First-principles data

| Formula | Symmetry | Functional | Electronic permittivity by r2SCAN | experiment |
|---|---|---|---|---|
| triclinic Ge2HS4Cl | #1 | r²SCAN | 4.29 | - |
| β-K2SO4-type Ba2SiO4 | - | r²SCAN | 3.35 | - |
| tetragonal RbLi2SbS4 | #121 | r²SCAN | 4.03 | - |
| monoclinic Cs2ZnSiO4 | #8 | r²SCAN | 3.12 | - |
| rhombohedral SrSnN2 | #166 | r²SCAN | 7.11 | - |
| tetragonal Na4TeO5 | #79 | r²SCAN | 2.92 | - |
| orthorhombic Li2CO3 | #36 | r²SCAN | 2.40 | - |
| tetragonal K4TeO5 | #79 | r²SCAN | 2.75 | - |
| PbFCl-type LaSeF | P4/nmm | r²SCAN | 5.85 | - |
| CaSO4 | P6222 | r²SCAN | 2.34 | CaSO4 (anhydrite, Cmcm): electronic permittivity = 2.5 (polycrystal, optical frequencies) |
| double perovskite K2LiScF6 | - | r²SCAN | 2.15 | - |
| hexagonal CsCdAs | #194 | r²SCAN | 10.89 | - |